DFT results

Zn4SSe2Te [Amm2] by SCAN (remark: doubtful: it includes the strain energy of another functional's geometry) → ΔH_f -0.71 eV atom⁻¹
Rb2PbO3 [#63] by MACE-MPA-0 (machine-learned potential) → ΔH_f -1.34 eV atom⁻¹
Fe3PdPt3Ni5 [#47] by LDA (remark: doubtful: it includes the strain energy of another functional's geometry) → ΔH_f -0.07 eV atom⁻¹
La2CoAlO6 [#123] by rev-vdW-DF2 → ΔH_f -3.03 eV atom⁻¹